Computed values

r2SCAN-D4/SMD//B3LYP-D4 with 12 explicit outer waters gives the complexation equilibrium [Ni(H$_2$O)$_6$]²⁺ + C$_2$H$_3$O$_3$⁻ ⇌ [Ni(C$_2$H$_3$O$_3$)(H$_2$O)$_4$]⁺ + 2 H$_2$O in water (ligand, in any protonation state: glycolate) (remark: the same calculation in ωB97M-V/SMD missed its lab check; the method's mean absolute error on like measurements is 1.9 log units) a log10 of the stability constant at 25 °C of 8.4.
ωB97M-V//ωB97X-D3(BJ) gives Sc(NCO)$_2$⁺ formation via neutral loss of NCO from Sc(NCO)$_3$⁺ in the gas phase (remark: not checked against measurements) a dissociation energy (T = 0 K) of 1.58 eV.
DFT-r2SCAN gives an H atom (neighbours Ga at 1.57 Å (which has 4 O); nearest O at 2.77 and 2.83 Å) at an O vacancy holding one H (charge +1; as H on metal; the missing O was bonded to 2 Ga and 1 Zn; nearest metals Ga at 1.9 Å, Zn at 2.4 Å, Ga at 2.9 Å, Ga at 3.0 Å and In at 3.5 Å) in InGaZnO$_4$ in the amorphous phase (remark: such values missed their lab check, which had only other elements; a learned potential made the glass) a ²H quadrupole coupling C_Q (eQV_zz/h) of 0.072 MHz and an asymmetry parameter η of the electric field gradient tensor of 0.00.
r2SCAN+rVV10 with PBEsol's Born charges and ε∞ predicts that the Ruddlesden-Popper phase Sr$_5$Ti$_4$O$_{13}$ ((001) film at -0.5% biaxial strain, space group Ccce, the ideal Ruddlesden-Popper cell's axes a ≤ b, single domain at 0 K and fixed strain) (remark: this method missed its lab check) has a lowest principal static k-value of 52.2, a middle eigenvalue of the static dielectric tensor of 219 and a largest principal zero-frequency dielectric constant of 228.
r2SCAN+rVV10 gives SiH(NMe2)3 adsorbed on Si(111), with one CH3 on each top Si atom (coverage 0.87 per nm², intact) a surface deformation energy of 0.01 eV, an adsorbate deformation energy of 0.01 eV, an adsorbate-surface interaction energy E$_{int}$ at the adsorbed geometry of -0.49 eV and a non-local van der Waals contribution to the adsorption energy of -0.38 eV.
transition-state theory on rev-vdW-DF2//r2SCAN+rVV10 predicts that the reaction O-[C4H12NSi]* + MoO2Br2 → O-MoOBr2(O[C4H12NSi])* at a full inhibitor layer of bis(dimethylamino)dimethylsilane (bound by SiMe2(NMe2)2 + H* → SiC4H12N* + C2H7N; 1.8 per nm²), less one molecule per cell, on a-Al$_2$O$_3$ with a surface OH coverage of 7.2 per nm² (1.11 nm² cell, gas at 10 Pa) (remark: not checked against measurements; an unconfirmed saddle; one patch of a glass that a learned potential made; other bonds change too; the product can fall back, so it assumes a further step that takes 1 s; the slab has a lower form; with estimated vibrations) has a log10 of the site-normalized net reaction rate in s⁻¹ at 250 °C, with competing channels neglected of -6.4, a log10 of the site-normalized net reaction rate in s⁻¹ at 400 °C, with competing channels neglected of -8.1 and a log10 of the site-normalized net reaction rate in s⁻¹ at 550 °C, with competing channels neglected of -9.2.
transition-state theory on optB88-vdW//r2SCAN+rVV10 predicts that the reaction O-H* + WF6 → O-WF5* + HF on a-HfO$_2$ with a surface OH coverage of 6.7 per nm² (1.19 nm² cell, gas at 10 Pa) (remark: r2SCAN+rVV10 missed its lab check on sticking probabilities; a higher saddle may lie on the way; a lower path may exist; includes a rearrangement of the surface; one patch of a glass that a learned potential made) has a log10 of the site-normalized net reaction rate in s⁻¹ at 150 °C, with competing channels neglected of 1.0, a log10 of the site-normalized net reaction rate in s⁻¹ at 250 °C, with competing channels neglected of 3.2, a log10 of the site-normalized net reaction rate in s⁻¹ at 350 °C, with competing channels neglected of 4.0 and a log10 of the site-normalized net reaction rate in s⁻¹ at 450 °C, with competing channels neglected of 4.0.
HSE06 on r2SCAN geometries gives an In atom (neighbours O at 2.15, 2.15, 2.16, 2.19, 2.25 and 2.27 Å; nearest metal Ga at 3.24 Å; 3.62 Å from the defect) at an O vacancy holding one H (charge 0; as H on metal; the missing O was bonded to 3 In and 1 Ga; nearest metals In at 1.6 Å, Ga at 2.2 Å, In at 2.3 Å, In at 3.3 Å and Ga at 3.6 Å) in amorphous oxide of In and Ga in the atomic ratio 1:1 (remark: a learned potential made the glass; this form is never the stable one in HSE06) a l = 0 component of the spin population in the atom's PAW augmentation sphere of 0.001 electrons, a p component of the local spin magnetization in the PAW sphere of 0.001 electrons and a d component of the site-projected spin magnetisation (PAW sphere) of 0.001 electrons.
scalar-relativistic CCSD(T) gives an isolated pair of neutral Cr and Bi atoms (lowest electronic state found, relative to the separate atoms) (remark: not checked against measurements; lacks spin-orbit coupling, which matters here) an interatomic potential energy U(r) at r = 1.1 Å of 134.2 eV, an interatomic potential energy U(r) at r = 1.3 Å of 59.59 eV, an interatomic potential energy U(r) at r = 1.4 Å of 39.72 eV, an interatomic potential energy U(r) at r = 1.5 Å of 26.20 eV, an interatomic potential energy U(r) at r = 1.6 Å of 17.02 eV and an interatomic potential energy U(r) at r = 1.8 Å of 6.531 eV.
r2SCAN+rVV10 with HSE06 band edges gives a platinum dopant on a molybdenum site in 2H-MoS$_2$ in P6$_3$/mmc, No. 194 (in the growth that favours it most, with chemical potentials relative to the elements of -1.33 eV for Pt and -2.97 eV for Mo) (remark: not checked against measurements) an energy of formation for net charge +1 with the electron chemical potential at the VBM of 3.20 eV, an energy of formation for net charge 0 with the electron chemical potential at the VBM of 3.37 eV, an energy of formation for net charge -1 with the electron chemical potential at the VBM of 4.11 eV, an energy of formation for net charge -2 with the electron chemical potential at the VBM of 5.46 eV and a ΔH$_f$ (E$_F$ = E$_{VBM}$ + E$_g$/2) of 3.37 eV.
r2SCAN+rVV10//rev-vdW-DF2 gives the reaction 1.321 MoSi2(s) + MoF5(g) → 0.4643 Mo5Si3(s) + 5/4 SiF4(g) (remark: this method missed its lab check, putting depositions too far uphill) a ΔE$_{elec}$ of reaction of -5.42 eV, a Gibbs free energy change at 200 °C for gaseous reactants and products each at 1 bar of -5.34 eV, a Gibbs free energy change at 300 °C for gaseous reactants and products each at 1 bar of -5.33 eV and a Gibbs free energy change at 400 °C for gaseous reactants and products each at 1 bar of -5.32 eV.
DLPNO-CCSD(T)/CBS//B3LYP-D4 plus ωB97M-V/SMD solvation gives the aqueous cleavage of the Si-Cl bond of Si(SiH3)3-Cl (a cluster model of silicon after a halogen's etch) by F⁻ (1 further explicit water, etchant at 1 mol/L, associative path) (remark: this method missed its lab check; with so few waters the separated reactants lie too high, so the etchant seems too reactive) a ΔG(separated reactants → reactant complex) at 25 °C of 24.9 kJ mol⁻¹, a Gibbs free energy of the intermediate (adduct) relative to the separated reactants at 25 °C of -63.0 kJ mol⁻¹ and a Gibbs free energy of the product complex relative to the separated reactants at 25 °C of -69.0 kJ mol⁻¹.
scalar-relativistic PBE0 predicts that a pair of neutral Cl and As atoms in vacuum (lowest electronic state found, relative to the separate atoms) (remark: not checked against measurements) has an interatomic potential energy U(r) at r = 0.5 Å of 1105.0 eV, an interatomic potential energy U(r) at r = 0.6 Å of 604.0 eV, an interatomic potential energy U(r) at r = 0.7 Å of 353.8 eV, an interatomic potential energy U(r) at r = 0.8 Å of 222.1 eV, an interatomic potential energy U(r) at r = 0.9 Å of 145.4 eV and an interatomic potential energy U(r) at r = 1 Å of 96.30 eV.
PBEsol ΔSCF on r2SCAN+rVV10 geometries gives a surface Ti atom (bonded to 5 N, and to O of the adsorbate; 0.1 Å below the adsorbate-free surface's top heavy atom) beside intact adsorbed BuOH on pristine TiN (100) facet (coverage 0.86 per nm²) (remark: its lab check passed, but had no case like this) a Ti 2p3/2 BE shift from the substrate signal of 0.13 eV.
scalar-relativistic Hartree-Fock gives an isolated pair of neutral B and La atoms (lowest electronic state found, head-on collision, by centre-of-mass energy) (remark: not checked against measurements) a closest-approach distance at 1000 eV of 0.4159 Å and a closest-approach distance at 3000 eV of 0.2615 Å.
DFT-r2SCAN gives 30° Shockley partials in cubic SZn in F-43m, No. 216 (Burgers vector 1/6⟨112⟩, line along ⟨110⟩, glide plane (111), core structure: glide set, unreconstructed, dipole array with cores 18 Å apart) (remark: not checked against measurements) a shortest Zn–S bond at the S dislocation core of 2.24 Å and a maximum Zn–S bond length at the S core of 2.51 Å.
transition-state theory on ωB97M-V//r2SCAN+rVV10 predicts that SiHCl3 adsorbed on SiO$_2$ (amorphous, dried, strained exposed Si, 1.4 free OH/nm²) (1.45 nm² cell, gas at 10 Pa) (remark: not checked against measurements; one patch of a glass that a learned potential made; the slab has a lower form) has a log₁₀ of the equilibrium fractional surface coverage of the undissociated molecule at 250 °C, reactions excluded of -6.7.
DFT (LDA) gives polar orthorhombic (Pca21) ZrO2 with Ba on 6.25% of the cation sites and compensating vacancies on 3.12% of the O sites ((111) film at -2% biaxial strain, one quasi-random Zr30Ba2O62 cell) (remark: not checked against measurements) a cell parameter a of 5.218 Å, a cell length b of 4.970 Å and a c of 5.048 Å.
RPBE predicts that the Si vacancy on Ni/Si-terminated L12 Ni3Si(111) (ideal cut) (remark: not checked against measurements; its lowest form is Ni vacancy plus Ni on Si's site; uses lower magnetic states in which it wasn't relaxed) has an effective formation energy at 300 °C relative to the stoichiometric bulk crystal of 1.41 eV.
DFT-HSE06 gives a dangling-bond center Ga2Al≡As• near the interface between Al$_2$O$_3$ and an As-terminated GaAs(001) substrate (1.0 Å into the GaAs from interface 2, the lower As-terminated (001) face of GaAs against Al2O3, total charge 0, reaction: As• + H2O → As-OH + H) (remark: one path at one site in one model; the released atom ends up bonded, not free; an end point may not be fully relaxed; more than one step, with one saddle converged; the path dips below its start; the reactants have a lower arrangement; not checked against measurements) a forward energy barrier of 1.13 eV.
DFT-HSE06 gives a copper dopant on a beryllium site in wurtzite BeO a d$_{NN}$(Cu–O) at q = +1 of 1.81 Å, a Cu dopant offset from the lattice site at q = +1 of 0.15 Å, a d$_{NN}$(Cu–O) at q = 0 of 1.84 Å, a Cu dopant offset from the lattice site at q = 0 of 0.04 Å, a d$_{NN}$(Cu–O) at q = -1 of 1.92 Å and a Cu dopant offset from the lattice site at q = -1 of 0.05 Å.
rev-vdW-DF2 predicts that an adlayer of NbCp on Si-terminated NbSi2(10-12) (2.05 nm² cell) (remark: not checked against measurements; the surface itself rearranges; lies above a mixture of thinner and denser layers in rev-vdW-DF2) has an adlayer formation energy per adsorbate at 4.4/nm², with bulk Nb, gaseous CH$_4$ and gaseous H$_2$ as reference states of 4.67 eV.
DFT-PBEsol gives W in Im-3m (in tension along [111], other stresses relaxed) (remark: the same calculation in r2SCAN missed its lab check) a theoretical tensile strength, taken at the first true-stress peak of 41.4 GPa.
PBE0-D3(BJ)//ωB97X-D3(BJ) predicts that the gas-phase dissociation IrCp(CO) → IrCp + CO (remark: not checked against measurements; a ground state's spin is unsure) has a dissociation energy at 0 K of 3.12 eV.